1. orthorhombic Sn$_{2}$Co$_{2}$Mg (Pmmn, orthorhombic): r2SCAN (remark: metallic, and in good metals electrons carry most of the heat) ratio of bulk modulus to shear modulus 1.45, P-wave velocity V$_{P}$ 4.62 km s⁻¹, transverse speed of sound 2.77 km s⁻¹, Debye velocity 3.07 km s⁻¹, Debye temperature 353 K, minimum lattice thermal conductivity 0.85 W/mK